{"formula": "perovskite (SrZrO3)_8 containing 1 Zr-site Zn and 2 Sr-site La", "case": "stress-free P1 cell, most stable ordering found, pseudocubic frame with a ≤ b ≤ c, single-domain state at 0 K, strain held fixed", "xc": "GGA-PBEsol", "remark": "the same calculation in r2SCAN+rVV10 missed its lab check; the cell is polar, so this may be a frozen ferroelectric's response", "lowest principal static dielectric constant": 33.0, "intermediate principal static dielectric constant": 33.9, "ε_static (largest eigenvalue)": 37.4}
{"formula": "Hf-substituted Ruddlesden-Popper Sr5Ti4O13 (1 Hf on Ti sites per 2 f.u.)", "case": "stress-free, space group P1, the ideal Ruddlesden-Popper cell's axes a ≤ b, single domain at 0 K and fixed strain", "xc": "GGA-PBEsol", "remark": "the same calculation in r2SCAN+rVV10 missed its lab check; a very soft mode makes the permittivity uncertain along one axis; functionals disagree on whether it's polar; the cell is polar, so this may be a frozen ferroelectric's response", "lowest principal static dielectric constant": 57.8, "intermediate principal static dielectric constant": 282, "ε_static (largest eigenvalue)": 390}
{"formula": "perovskite BaTiO3 supercell of 8 formula units with 1 Ba replaced by La and another 1 by Na", "case": "minimum-energy arrangement among those tried, cell and ions relaxed to zero stress, Cm, pseudocubic directions a ≤ b ≤ c, single-domain state, fixed cell, 0 K", "xc": "DFT-LDA", "remark": "the same calculation in r2SCAN+rVV10 missed its lab check; functionals disagree over twofold along one direction; the cell is polar, so this may be a frozen ferroelectric's response", "lowest principal static dielectric constant": 83.0, "intermediate principal static dielectric constant": 161, "ε_static (largest eigenvalue)": 322}